DFT results

r²SCAN+rVV10 predicts that the reaction AcOH → C2H3O2* + H* (by C-H scission; AcOH = acetic acid) on Cu (111), bare (0.88 nm² surface unit cell) has a C-H distance at the transition state (a bond that the reaction breaks) of 1.74 Å and a lower bound on the transition state's imaginary frequency of 887 cm-1.